First-principles data

## (100) monoclinic Mn₃Zn₂Ga₂ surface in C2/m, slab thickness = 4.5 Å
HSE06 results
remark: doubtful: it includes the strain energy of another functional's geometry
surface energy σ: 1.2 J m⁻²

## monoclinic TiNb₂Si₅Ge in C2
PET-OMat-S (machine-learned potential) results
heat of formation: -0.5 eV per atom

## (100) tetragonal YMnPdSi₂ surface in I-4m2, slab thickness = 6.0 Å
optB88-vdW results
remark: doubtful: it includes the strain energy of another functional's geometry
surface energy σ: 1.9 J m⁻²

## (110) anti-PbCl2-type caesium sulfide surface, slab thickness = 13.5 Å
rev-vdW-DF2 results
E_vac − E_CBM: 1.6 eV

## (0001) rhombohedral Ni₃Au₂In₂ surface in R-3m, slab thickness = 13.3 Å
r²SCAN results
surface energy σ: 1.2 J m⁻²

## monoclinic GaAlBAs₃ in Pm, sulfur at the arsenic position (site 6 of 6), 1/24 substitution
PET-OMat-S (machine-learned potential) results
ΔE_sub: 0.2 eV

## (100) orthorhombic MnCr₂TeO₈ surface in Cmmm, slab thickness = 9.5 Å
GGA-PBEsol results
remark: not the ground state
net magnetization: 0.6 μB/atom

## trigonal SrSn₂Se₃ in P-3m1, neutral tin vacancy defect, 24-atom simulation cell
TASK results
computed max. energy gap near EF: 1.092 eV
computed HOMO-LUMO gap: 0.373 eV